DFT results

BiOF (Pnma, #62)
functional: r2SCAN+rVV10
electron density-of-states effective mass: 2.7 m0
CB effective density of states at 300 K: 1.1e+20 cm⁻³
spacing of the two lowest CBs: 0.00 eV
hole mass: 3.2 m0
DOS effective mass m*<sub>DOS</sub> (holes): 5.8 m0
effective density of states in the valence band at 300 K: 3.5e+20 cm⁻³

Sc<sub>2</sub>Zn<sub>3</sub>Al<sub>3</sub> (Amm2, #38)
functional: r²SCAN
resistivity × MFP, worst axis: 20.7 ×10⁻¹⁶ Ω m²

B4O7Zn (#63)
functional: r²SCAN
energy separation between the two highest valence bands: 0.17 eV

Fr2EuAgBr6 (Fm-3m)
functional: r2SCAN+rVV10
average volume per atom: 36 Å³ per atom